Computed values

r2SCAN meta-GGA gives alpha-B2O3 in P3121 (-1.5% uniaxial strain along [0001]) an effective mass of electrons of 1.62 m_e. rVV10 gives C$_{6}$H$_{4}$Br$_{2}$O$_{2}$S in Pc ((001) in-plane biaxial strain of -2%) (remark: doubtful) an effective mass of electrons of 0.93 m_e. DFT (PBEsol) predicts that the sodium lithium copper carbide Na$_{2}$LiCu$_{3}$C$_{6}$ in R32 (lattice fixed to that of Na$_{2}$LiAu$_{3}$C$_{6}$) has an effective mass of electrons of 0.45 m_e. r²SCAN+rVV10 gives Sn$_{2}$SeTe in Cm an effective mass of electrons of 0.18 m_e. MS0 gives Ag$_{4}$Ga$_{4}$S$_{6}$TeSe in P1 an effective mass of electrons of 0.15 m_e. SOGGA gives the cadmium zinc sulfide CdZn$_{5}$S$_{6}$ in R3 (uniaxial ε_[11-20] = +4.5%, ε$_{⊥}$ = 0) an effective mass of electrons of 0.15 m_e. WC gives the rubidium silver platinum fluoride RbAgPtF$_{6}$ in P312 (remark: doubtful) an effective mass of electrons of 5.05 m_e. DFT-LDA predicts that C$_{4}$H$_{4}$I$_{2}$CdN$_{2}$ in C2/c has an effective mass of electrons of 1.66 m_e. rVV10 predicts that C$_{4}$H$_{6}$O$_{2}$ in P2$_{1}$/c (at 6 GPa) (remark: doubtful) has an effective mass of electrons of 5.77 m_e. optB88-vdW gives TlNO2 in P3121 (-2.4% biaxial strain in the (0001) plane) an effective mass of electrons of 1.01 m_e. MS-PBEl gives the lithium thallium niobium oxide Li$_{2}$TlNbO$_{4}$ in I-42m an effective mass of electrons of 0.60 m_e. BLYP predicts that magnesium nitride (Mg$_{3}$N$_{2}$) in P-3m1 ((11-20) in-plane biaxial strain of -1.5%) has an effective mass of electrons of 0.19 m_e. DFT (PBEsol) predicts that InGa$_{5}$P$_{2}$As$_{4}$ in Pm ((001) in-plane biaxial strain of +1.2%) has an effective mass of electrons of 0.03 m_e. vdW-DF2 predicts that α-krypton difluoride (at 1.5 GPa) has an effective mass of electrons of 1.05 m_e. revTPSS predicts that the cesium indium antimonide Cs$_{2}$InSb in P2$_{1}$/m (remark: doubtful) has an effective mass of electrons of 0.99 m_e. DFT-LDA predicts that BP in P63/mmc (+1.5% biaxial strain in the (0001) plane, other dimensions held) has an effective mass of electrons of 0.47 m_e. As measured, unstrained BP (zincblende, F-43m) has an electron mass of 0.67 m_e (300 K).